DFT results

Compound & Space group & Functional & Highest Γ-point phonon frequency of the simulation cell [1/cm] \\
\hline
trigonal GeO8Si3 & No. 143 & MACE-MPA-0 (machine-learned potential) & 1194 \\